* Ti<sub>2</sub>Se<sub>3</sub> (P2<sub>1</sub>/m): MACE-MPA-0 (machine-learned potential) G<sub>VRH</sub> 33.05 GPa, E<sub>VRH</sub> 82.03 GPa, Hill-averaged Poisson ratio 0.241, longitudinal wave velocity of the polycrystalline aggregate 4.265 km s⁻¹, polycrystalline shear wave velocity 2.492 km s⁻¹, Debye temperature (elastic) 299.4 K
* Nb<sub>3</sub>WSi<sub>2</sub>C<sub>6</sub> (P3m1), sheared by +1.5% between the [11-20] and [0001] axes: r2SCAN (remark: doubtful: the average over energy may be far from the value at the Fermi level itself, and can even change the other way) electronic density of states near the Fermi level (within about 0.4 eV) 0.402 states/eV per atom
* Fe<sub>2</sub>InSi (P4/mmm), (110)-layered antiferromagnetic order: HSE06 theoretical band gap E<sub>g</sub> 0.00 eV
* BiSO (I4/mmm): LDA lowest zone-centre optic mode frequency (negative when imaginary) 64.23 cm⁻¹
* ScHf<sub>2</sub>Ru<sub>9</sub> (R-3m): r2SCAN density 11.30 g/cm^3, avg. NN distance r<sub>NN</sub> 2.609 Å, lattice constant a 5.071 Å, c-axis length 25.96 Å, mean first-shell distance ⟨R⟩ for the Ru site 2.590 Å
* Na<sub>2</sub>TiF<sub>6</sub> (sodium hexafluorotitanate) (P-31m), in the Ag<sub>2</sub>TiF<sub>6</sub> lattice: PBEsol G<sub>VRH</sub> 15.79 GPa, E<sub>VRH</sub> 38.76 GPa, elastic modulus C<sub>11</sub> 41.49 GPa, elastic modulus C<sub>12</sub> 12.63 GPa, elastic modulus C<sub>13</sub> 12.91 GPa
* KLaHf2O6 (Amm2), at 7.5 GPa: HSE06@PBE theoretical band gap E<sub>g</sub> 5.34 eV
* Ba<sub>5</sub>SrLa<sub>2</sub>In<sub>8</sub> (I4/mmm): PET-OMat-S (machine-learned potential) cell volume per atom 36.3 Å3/atom
* Ti<sub>4</sub>InSn (P-6m2): LDA cell volume per atom 17.2 Å3/atom
* F (fluorine) (Cmce): rVV10 cell volume per atom 13.6 Å3/atom
* Y<sub>2</sub>Zn<sub>2</sub>Cd (P4/mbm), in the Y<sub>2</sub>Zn<sub>2</sub>In lattice: HSE06 theoretical band gap E<sub>g</sub> 0.00 eV
* Cd<sub>5</sub>S<sub>2</sub>SeTe<sub>2</sub> (R-3m): PET-MAD-S 1.6 (machine-learned potential) elastic modulus C<sub>44</sub> 30.67 GPa, Hill-averaged Poisson ratio 0.306, longitudinal wave velocity of the polycrystalline aggregate 3.860 km s⁻¹, polycrystalline shear wave velocity 2.042 km s⁻¹, Debye temperature (elastic) 236.4 K